## Pd4Bi4Te3Se (R3)
PET-MAD-S 1.6 (machine-learned potential) results
formation energy: -0.4 eV per atom

## Ag<sub>12</sub>CuAu (Cmmm)
DFT (r2SCAN) results
formation energy: 0.0 eV per atom

## PtBiS (P213)
hybrid DFT (HSE06) results
remark: doubtful: it includes the strain energy of another functional's geometry
formation energy: -0.4 eV per atom

## molybdenum digermanide (P6<sub>2</sub>22)
TM results
remark: doubtful: it includes the strain energy of another functional's geometry
formation energy: -0.3 eV per atom

## Ti<sub>6</sub>Bi<sub>2</sub>P (P-62m)
MACE-MPA-0 (machine-learned potential) results
formation energy: -0.5 eV per atom

## ordered Mg<sub>0.4</sub>Zn<sub>0.6</sub>S<sub>0.8</sub>Se<sub>0.2</sub> (Imm2)
DFT (r2SCAN) results
formation energy: -1.2 eV per atom

## Au<sub>3</sub>Ag<sub>3</sub>Al<sub>2</sub> (P-62m)
DFT-PBEsol results
formation energy: -0.2 eV per atom

## CsK<sub>2</sub>I<sub>2</sub>Br (Cmmm)
MS-PBEl results
remark: doubtful: it includes the strain energy of another functional's geometry
formation energy: -1.7 eV per atom

## TaNiSi (Pnma)
TM results
remark: doubtful: it includes the strain energy of another functional's geometry
formation energy: -0.8 eV per atom

## AlGaSiO<sub>5</sub> (Cmc2<sub>1</sub>)
BEEF-vdW results
remark: doubtful: it includes the strain energy of another functional's geometry
formation energy: -2.5 eV per atom

## SrNiSi2 (R-3m)
MACE-MPA-0 (machine-learned potential) results
formation energy: -0.6 eV per atom

## SrPbZr<sub>3</sub>O<sub>8</sub> (Cm)
LAK results
remark: doubtful: it includes the strain energy of another functional's geometry
formation energy: -3.3 eV per atom

## Y4BiTe2S (Imma)
DFT (r2SCAN) results
formation energy: -1.5 eV per atom

## YRuRhSn (F-43m)
PET-MAD-S 1.6 (machine-learned potential) results
formation energy: -0.6 eV per atom

## Hf2ZrTiS8 (Pm)
rev-vdW-DF2 results
formation energy: -1.6 eV per atom

## Ba<sub>5</sub>CaO<sub>6</sub> (C2/m)
DFT (r2SCAN) results
remark: doubtful: two programs disagree under PBEsol
formation energy: -2.8 eV per atom

## Ti<sub>4</sub>Co<sub>3</sub>Pd (R-3m)
MACE-MPA-0 (machine-learned potential) results
formation energy: -0.4 eV per atom

## UPtGa (P-62m)
SCAN+rVV10 results
remark: doubtful: it includes the strain energy of another functional's geometry
formation energy: -0.7 eV per atom

## Mo<sub>2</sub>Ru<sub>3</sub>Ni (P-6m2)
DFT (LDA) results
remark: doubtful: it includes the strain energy of another functional's geometry
formation energy: 0.1 eV per atom

## ordered In<sub>0.8</sub>Al<sub>0.2</sub>Sb (I-4m2)
DFT (r2SCAN) results
formation energy: -0.2 eV per atom

## Rh<sub>3</sub>Cu<sub>7</sub> (C2/m)
PET-OMat-S (machine-learned potential) results
formation energy: 0.1 eV per atom

## RbLiBr2 (Immm)
PBEsol+D3 results
formation energy: -2.0 eV per atom

## ReWCr10 (P-1)
LAK results
remark: doubtful: it includes the strain energy of another functional's geometry
formation energy: 0.5 eV per atom

## Cu<sub>3</sub>AgIn<sub>4</sub>Te<sub>8</sub> (Cm)
DFT (r2SCAN) results
formation energy: -0.3 eV per atom

## ordered TiNiGe<sub>0.5</sub>Si<sub>0.5</sub> (Pmc2<sub>1</sub>)
vdW-DF-cx results
remark: doubtful: it includes the strain energy of another functional's geometry
formation energy: -0.8 eV per atom

## ZnN6 (C2)
hybrid DFT (HSE06) results
formation energy: 0.5 eV per atom
measured: ZnN6 (phase not stated): formation enthalpy = 52 kcal/mol (298.15 K)

## CoNi<sub>4</sub>Si<sub>10</sub> (I4/m)
DFT (r2SCAN) results
formation energy: -0.4 eV per atom

## IrNi<sub>6</sub>Cu<sub>5</sub> (Immm)
DFT (r2SCAN) results
remark: doubtful
formation energy: 0.1 eV per atom

## La<sub>3</sub>SO<sub>3</sub> (R-3)
hybrid DFT (HSE06) results
formation energy: -3.3 eV per atom

## MnCo3Ni6 (P21/m)
hybrid DFT (HSE06) results
remark: doubtful: it includes the strain energy of another functional's geometry
formation energy: -0.1 eV per atom

## SrYCuSe<sub>3</sub> (P2<sub>1</sub>/m)
PET-OMat-S (machine-learned potential) results
formation energy: -1.5 eV per atom

## Y6In3O2 (I4/mmm)
r2SCAN+rVV10 results
formation energy: -1.5 eV per atom